At the r²SCAN level, a H–C defect pair (H_i–C_O) in alpha-quartz SiO2 (P3221) (q = -1) (remark: such values missed their lab check) shows an initial-state chemical shift of the oxygen 1s binding energy for one atom 2.7 Å from the centre of the defect, referenced to the perfect lattice of -1.36 eV, an O 1s BE shift vs. the defect-free crystal in the initial-state approximation (single atom 2.9 Å from the defect centre, 3rd highest in value of 3 environments at this distance) of -1.43 eV, an initial-state O 1s core-level binding energy shift relative to the pristine crystal for an atom 2.9 Å from the defect center (2nd highest value among 3 inequivalent site types at that distance) of -0.68 eV, an initial-state O 1s core-level binding-energy shift relative to the perfect crystal (single atom 2.9 Å from the defect center, highest value among 3 inequivalent sites at that distance) of -0.62 eV, an O 1s binding energy shift from the defect-free crystal in the initial-state approximation, for one atom 3.0 Å from the defect centre (lower value of 2 site types at this distance) of -1.39 eV and an O 1s BE shift vs. defect-free bulk in the initial-state approximation (single atom 3.0 Å from the defect centre, higher-valued of 2 environments at this distance) of -0.84 eV.
According to r²SCAN, a Zn atom (bonded to 4 O at 1.90 to 2.02 Å) in non-crystalline InGaZnO4 (pristine structure from quench run 6) (remark: such values missed their lab check; a learned potential made the glass) has a QCC C_Q for Zn-67 of 25.5 MHz and an electric-field-gradient (EFG) asymmetry η of 0.31.